First-principles data

formula, space group, case, method, remark, isotropic hyperfine parameter a for ²⁷Al [MHz], axial part b of the aluminum-27 hyperfine interaction (A∥ = A_iso + 2b) [MHz]
wurtzite AlN, P63mc, "Ge on N's site, charge +1, spin 1, about Cs symmetry, nucleus: Al with 3 N at 1.86 to 1.88 Å and 1 Ge at 2.28 Å, 2.28 Å from the atom with the most spin", r²SCAN on HSE06 geometries, the isotropic part lacks core polarization, -0.05, 3.01
α-Al2O3, -, "carbon–oxygen defect pair (C_Al–O_i), charge 0, spin 1/2, about C1 symmetry, nucleus: Al with 6 O at 1.80 to 2.02 Å, 1.86 Å from the atom with the most spin", r²SCAN on HSE06 geometries, this charge is never the stable one; the isotropic part lacks core polarization, -10.6, 0.67